Calculated properties

interstitial H in amorphous Sn-Zn oxide (Sn:Zn = 1:1) (charge -1, with H bonded to Zn at 1.63 Å, Zn at 1.78 Å, and 2.58 Å from the nearest O) was studied in r2SCAN (remark: a learned potential made the glass; this method's wavenumbers just missed their lab check), where its maximum harmonic vibrational wavenumber of H equals 1537 cm-1 and its Bader atomic charge of H equals -0.40 e.